Calculated properties

Task: estimate the HSE06 result for the neutral copper interstitial (Cu_i) in orthorhombic BaMo2F8 in Immm (33-atom supercell, referenced to the pure elements) (remark: not the ground state).
Answer: E_f 3.05 eV